4H-SiC, doped with 10^18.3 cm⁻³ Al, grown at 1350 °C with anion share 1 was studied in our DFT code (r2SCAN), where its log10 p (cm^-3) equals 17.67 and its dopant supersaturation equals -0.840 eV. a solid solution of 30 mol% GaAs in GaSb, Ge-doped at a level of 10^19.35 cm⁻³, grown under hydrogen (10^−1 bar, 500 °C, anion share 0.6) and thermally annealed at 400 °C was studied in VASP (PBEsol), where its log10 p (cm^-3) equals 19.35, its acceptor binding energy equals 0.0157 eV, its log₁₀ of the solute saturation concentration in cm⁻³ equals 20.07 and its dopant supersaturation equals -0.241 eV. Within VASP (PBEsol with hybrid band edges), WSe2 grown at 1100 °C (anion share 0.6) with Nb at a doping level of 10^20.6 cm⁻³ is found to have a log10 p (cm^-3) of 20.60, an acceptor binding energy of 0.139 eV, a log₁₀ of the solute saturation concentration in cm⁻³ of 20.86 and a dopant supersaturation of -0.171 eV. Within VASP (PBEsol), ZnTe grown at 550 °C (anion share 1) with Li at a doping level of 10^19 cm⁻³ is found to have a log10 p (cm^-3) of 19.01, an acceptor binding energy of 0.0447 eV and a dopant supersaturation of -0.333 eV. Within VASP (PBEsol), CuGaO2 grown in a hydrogen ambient (10^−0.5 bar, 600 °C, anion share 1, Cu share 0) with Mg at a doping level of 10^19.6 cm⁻³ and given a post-growth anneal at 550 °C (remark: hydrogen from H2 or its compound with the anion, whichever gives it the lower chemical potential) is found to have a log10 p (cm^-3) of 19.73 and an acceptor binding energy of 0.452 eV. SnS grown at 700 °C (anion share 1) with Na at a doping level of 10^20.2 cm⁻³ was studied in HSE (33% exact exchange) defect energies in mass action, where its log10 p (cm^-3) equals 20.21, its log₁₀ of the solute saturation concentration in cm⁻³ equals 20.22 and its dopant supersaturation equals -0.00985 eV. gallium-doped germanium grown at 900 °C with a dopant concentration of 10^17.9 cm⁻³ was studied in VASP (PBEsol with hybrid band edges), where its log10 p (cm^-3) equals 17.90 and its dopant supersaturation equals -1.21 eV. As-doped (10^16.15 cm⁻³) ZnSe alloyed with 50% ZnTe and grown at 550 °C with an anion share of 0.5 was studied in our DFT code (r2SCAN), where its log10 p (cm^-3) equals 16.03 and its dopant supersaturation equals -0.589 eV.